| formula | case | theory | remark | result |
|---|---|---|---|---|
| Cl on O's site in amorphous In-Ga-Zn oxide (In:Ga:Zn = 1:3:2) | Fermi level at the conduction band minimum, against ½Cl2 and ½O2 | HSE06 (relaxed in HSE06) | a learned potential made the glass; not checked against measurements | root-mean-square deviation of the formation energy from its site average, charge +1 0.30 eV |
| amorphous InGaZnO4 (cooled at 270 K/ps) | In atom (bonded to 6 O at 2.11 to 2.45 Å), defect-free, quenched sample 8 | DFT (r2SCAN) | such values missed their lab check, which had only other elements; a learned potential made the glass | ¹¹⁵In quadrupole coupling C_Q (eQV_zz/h) -219 MHz; quadrupolar asymmetry parameter ηQ 0.75 |